Crystal & Case & Theory & Remark & Ground-state q$_{Bader}$(Zr) [e] & Atoms-in-molecules (AIM) charge on Zr with the core vacancy present and its charge counted [e] \\
\hline
bare monoclinic ZrO2(-111) & surface Zr atom (bonded to 6 O, and to Si of the adsorbate; 1.1 Å below the adsorbate-free surface's top heavy atom) beside the adsorbed product of the step SiCl3* → SiCl2* + Cl* (earlier: Si2Cl6 dissociates at its bond to SiCl3; SiCl3 = trichlorosilyl), coverage 0.75 per nm² & r2SCAN on r2SCAN+rVV10 geometries & the product may have lower forms & 2.57 & 2.53 \\